HSE06+D3 run on NOCl (space group Pnma), at 2 GPa finished: theoretical VBM–CBM gap = 2.67 eV
SevenNet-0 (machine-learned potential) run on tetragonal ordered ZnS₀.₂Te₀.₈ (space group I-4) finished: B_0 = 46 GPa
DFT-PBEsol run on trigonal Sb₂AlPAs₂ (space group P3m1), under 3 GPa pressure finished: near-Fermi-level density of states (DOS, window half-width ≈ 0.4 eV) = 0.324 states/eV per atom
DFT-PBEsol run on tetragonal FeRu₄In₅ (space group P4/mmm), under 7.5 GPa pressure finished: average volume per atom = 15.4 A^3/atom
rVV10 run on Ta2Re2STe7 (space group P3m1), on the lattice of V2Re2STe7 finished: total magnetic moment per atom = 0.06 μB/atom
WC run on rock-salt PbTe (space group Fm-3m), +3.6% shear strain between [110] and [001] finished: theoretical minimum direct band gap = 0.680 eV; vs lab value: unstrained PbTe (rocksalt, Fm-3m): smallest direct gap = 0.32 eV (300 K, direct)
HSE12s run on TiPd2 (space group I4/mmm) finished: near-Fermi-level density of states (DOS, window half-width ≈ 0.2 eV) = 0.438 states/eV per atom, avg. Fermi velocity v_F = 4.587 10⁵ m/s
DFT-PBEsol run on orthorhombic Ga₅Al₃AsSb₇ (space group Pmm2) (remark: doubtful: the gap is so narrow that the bands may be inverted) finished: hole effective mass m_h* harmonically averaged over directions = 0.072 mₑ
DFT (LDA) run on CrCuPd6 (space group P4/mmm) (remark: not the ground state) finished: near-Fermi-level density of states (DOS, window half-width ≈ 0.2 eV) = 1.422 states/eV per atom, spin polarization near the Fermi level = 34.91 %, maximum site-projected spin moment = 2.259 Bohr magnetons
DFT-PBEsol run on trigonal BAl₂P₂As (space group P3m1) (remark: doubtful) finished: effective mass of electrons = 0.31 mₑ
DFT-PBEsol run on orthorhombic Sr₃PbH₂ (space group Cmcm) finished: G_H = 18.63 GPa, Hill Young's modulus E_H = 45.93 GPa, ν_VRH = 0.232, v_L (polycrystal) = 3.295 km s⁻¹, isotropic aggregate V_S = 1.946 km s⁻¹, Θ_D (elastic) = 215.2 K
N12 run on rhombohedral Sr₂BiSbO₆ (space group R-3), under 12 GPa pressure finished: theoretical VBM–CBM gap = 2.59 eV
EAM (force field) run on tetragonal TiAl₈ (space group I4/mmm) finished: C44 = 26.19 GPa, ν_VRH = 0.342, v_L (polycrystal) = 5.697 km s⁻¹, isotropic aggregate V_S = 2.792 km s⁻¹, Θ_D (elastic) = 364.2 K
SOGGA run on orthorhombic B₃N₂As (space group Fmm2), in the B₃N₂P lattice finished: near-Fermi-level density of states (DOS, window half-width ≈ 0.2 eV) = 0.136 states/eV per atom
HSE06+D3(BJ) run on monoclinic HfSn₄S₈Se₂ (space group C2/m), +3% (001) biaxial strain, out-of-plane dimension fixed finished: theoretical minimum direct band gap = 1.733 eV
AM05 run on monoclinic Ru₃Ni₂Al₅ (space group P2/m) finished: near-Fermi-level density of states (DOS, window half-width ≈ 0.2 eV) = 0.247 states/eV per atom
PBEsol+D3(BJ) run on monoclinic C₃H₆N₆O₅ (space group P2₁/c), under 1.5 GPa pressure (remark: doubtful) finished: hole effective mass m_h* harmonically averaged over directions = 7.109 mₑ
DFT-PBEsol run on tetragonal Y₆Al₃O₂ (space group I4/mmm) finished: average volume per atom = 22.7 A^3/atom
PBEsol+SOC run on Fe3Rh (space group Fm-3m) finished: total magnetic moment per atom = 2.27 μB/atom; vs lab value: Fe0.75Rh0.25 (alloy): saturation moment per atom = 2.39 μB (0 K)
DFT-HSE06 run on NiPd4In (space group Cmmm), at 1.5 GPa finished: average volume per atom = 15.1 A^3/atom
MACE-MPA-0 (machine-learned potential) run on monoclinic Co₂PdNi₆ (space group C2/m) finished: average volume per atom = 11.5 A^3/atom
evGW0@PBEsol run on Zn3P2O8 (space group P-1), -2.25% uniaxial strain along [010] (remark: doubtful: the pseudopotential, basis or grid may have caused an error) finished: theoretical VBM–CBM gap = 6.20 eV
HSE06+D3 run on C8H6N2O2S4 (space group P-1) (remark: doubtful) finished: effective mass of electrons = 1.08 mₑ
HSE06+D3 run on trigonal AlS (space group P-3m1) finished: theoretical minimum direct band gap = 3.192 eV, G_H = 15.48 GPa, Hill Young's modulus E_H = 39.22 GPa, C11 = 111.8 GPa, C12 = 30.22 GPa, C13 = 6.14 GPa